Calculated properties

surface-fluorinated monoclinic ZrO2(-111) (F coverage: 18.0 atoms/nm²), reaction Zr* + 4 F* + Hdmae(g) → Zr vacancy + ZrF3(dmae)(g) + HF(g) (dmae = 2-dimethylaminoethoxide) at a top Zr atom (originally bonded to 6 F; already out on the surface, 6.4 Å from its lattice site), rebuilt surface structure, A_cell = 1.33 nm²; rev-vdW-DF2//r2SCAN+rVV10 (remark: r2SCAN+rVV10 missed its lab check on which materials etch; the surface has many rebuilt forms, and lower ones may exist; the surface is metastable, as it has a lower form); net reaction energy per atom removed 1.81 eV